{"formula": "rhombohedral manganese sulfide", "sg": "R-3m", "experiment": "MnS (α, Fm-3m): ordered moment = 5 μB (for Mn, 4.2 K)", "xc": "DFT-r2SCAN", "largest local magnetic moment (spin contribution) [μ_B]": 4.165}
{"formula": "monoclinic HfS4Se4Sn3", "sg": "Pm", "xc": "DFT-PBE", "remark": "doubtful: the gap is so narrow that the bands may be inverted", "hole conductivity effective mass (directional harmonic mean) [m0]": 0.500}
{"formula": "KH", "sg": "Fm-3m", "case": "(001) surface, 16.8 Å film", "xc": "revPBE", "remark": "doubtful: it includes the strain energy of another functional's geometry", "surface energy per unit area [J/m²]": 0.08}
{"formula": "monoclinic ordered Mg0.8Zn0.2O", "sg": "C2/m", "case": "(100) face, 17.2 Å film", "xc": "DFT-PBEsol", "VBM depth below vacuum [eV]": 4.32}
{"formula": "trigonal AgLi", "sg": "P3m1", "xc": "r2SCAN+D4", "DOS within ~0.4 eV of E_F [states/eV per atom]": 0.313}
{"formula": "SnPb3Te4", "sg": "Pm-3m", "xc": "MACE-MPA-0 (machine-learned potential)", "remark": "doubtful: the cell and its end members may not have kept one structure", "mixing energy relative to SnTe and PbTe in the Fm-3m structure [meV/atom]": 3.461}
{"formula": "tetragonal Al2CoNi", "sg": "P4/mmm", "case": "(110) face, 6.0 Å film", "xc": "DFT-PBEsol", "electron work function [eV]": 4.90}
{"formula": "wurtzite aluminum arsenide", "sg": "P63mc", "experiment": "AlAs (zincblende, F-43m): band gap = 2.15 eV (300 K, indirect, excitonic gap, photoluminescence)", "xc": "DFT-PBE", "computed electronic band gap [eV]": 1.70}